formula	case	theory	remark	adsorption energy E_ads (negative = exothermic) [eV]
Si(nPr)Cl3 adsorbed on amorphous SiO2 with 4.1 F per nm²	non-dissociative adsorption, θ = 0.69 nm⁻²	ωB97M-V//r²SCAN+rVV10	not checked against measurements; one small patch, and a learned potential made the glass; the surface is metastable, as it has a lower form	-0.68